DFT results

## diamond (C), N interstitial (N_i), charge -1
r²SCAN results
distance from N to C (the nearest C): 1.27 Å
stretching force constant between N and C (the nearest C): 63.2 eV/Å²
distance from N to C (the 2nd to 3rd nearest C): 1.38 Å
stretching force constant between N and C (the 2nd to 3rd nearest C): 30.2 eV/Å²